Crystal; Symmetry; Functional; Result
barium strontium tantalum oxide (Ba₃SrTa₂O₉); P6₃/m; DFT-r2SCAN; CBM effective mass 2.00 m0
Pd₄Pt₂In intermetallic; C2/m; DFT-r2SCAN; "bare conduction-electron plasma energy E_p 3.93 eV; minimum unscreened ħω_p over polarizations 3.78 eV; −ε′/ε″ (633 nm) 0.72; absorptance averaged over the solar spectrum in the opaque limit 28 %; T_lum (film thickness 10 nm) 23 %; width of the energy range where the principal components of Re ε differ in sign 0.00 eV"